Task: estimate the PBEsol result for SiC: 4H-SiC with 1 B and 1 N added, and 1 C removed, structure 4008c5.
Answer: E − E_start -2.17 eV

Q: What does PBEsol give for InP: InP with 2 C and 2 O added, and 1 In and 1 P removed, in charge state −2, structure 7adb88?
A: The E − E_start is 0.45 eV.

Q: What does r2SCAN give for Si: silicon with 3 N added, in charge state +1, structure 5374b4?
A: The E − E_start is -0.94 eV.

Task: estimate the r2SCAN result for Al2O3: α-Al2O3 with 1 O and 1 H added, in charge state −1, structure 9e628a.
Answer: E − E_start -0.23 eV

Task: estimate the r2SCAN result for MgO: MgO with 4 H added and 1 Mg removed, in charge state +2, structure 194c62.
Answer: E − E_start -2.11 eV

Task: estimate the PBEsol result for GaAs: GaAs with 1 As, 1 Zn and 1 H added, and 2 Ga removed, in charge state −2, structure 379ac4.
Answer: E − E_start -0.60 eV

Q: What does PBEsol give for SiO2: α-quartz with 3 O added, in charge state −2, structure 516fbf?
A: The E − E_start is -0.64 eV.

Task: estimate the PBEsol result for Ge: the Ge(001) surface with 1 Cl, 1 Ge, 1 S and 2 H added, structure 8100f8.
Answer: E − E_start 0.17 eV

Task: estimate the r2SCAN result for HfO2: the (−111) surface of monoclinic HfO2 with 3 F and 3 H added, structure 117a1a.
Answer: E − E_start -0.54 eV

Task: estimate the PBEsol result for In2O3: In2O3 with 1 N and 2 Sn added, and 2 In removed, in charge state +1, structure d27da1.
Answer: E − E_start 0.02 eV

Task: estimate the r2SCAN result for structure 170041 of the +2 charged defect created in GaN by removal of 1 N and incorporation of 1 C and 1 O.
Answer: E − E_start -1.47 eV

Q: What does PBEsol give for TiN: the TiN(001) surface with 2 Cl and 1 H added, and 1 Ti removed, structure 587a40?
A: The E − E_start is -0.26 eV.

Task: estimate the r2SCAN result for the (0001) surface of ruthenium after addition of 2 C and 2 O (geometry 691966).
Answer: E − E_start -0.88 eV

Task: estimate the PBEsol result for BN: monolayer hexagonal BN with 1 C, 1 N and 1 H added, structure 315215.
Answer: E − E_start 0.51 eV

Task: estimate the r2SCAN result for AlN: AlN with 1 C, 1 Si and 2 H added, and 1 Al and 1 N removed, structure b19089.
Answer: E − E_start -0.47 eV